Calculated properties

Compound, Space group, Method, Remark, Total magnetic moment per atom [μB per atom]
CaMgS2, Pmma, DFT-r2SCAN, -, 0.0
GaBiTeO6, "P-31c, no. 163", DFT-HSE06, -, 0.0
CdCu4Mg3P4, "Pm, no. 6", HSEsol, -, 0.0
Sc2CsS3, "P-3m1, no. 164", DFT (LDA), -, 0.0
PbPd2Sm, "Pmma, no. 51", DFT-PBEsol, 4f moments left out, 0.0
SrPb2S3, C2/m, r²SCAN+rVV10, -, 0.0
Ru2AgBa3O9, "P6_3/mmc, no. 194", DFT-r2SCAN, -, 0.0
Ni5SiBi, "Cmcm, no. 63", DFT (LDA), -, 0.0
Pb3GeO5, Pmc21, DFT-r2SCAN, -, 0.0
inverse perovskite InSc3N, -, DFT-r2SCAN, -, 0.0
RhYO3, "R-3, no. 148", DFT-r2SCAN, -, 0.0
Ni15InAlSi7O32, Cm, r²SCAN+U, -, 0.0